Calculated properties

rock-salt BaO by GGA-PBEsol -> V/N 21 Å^3/atom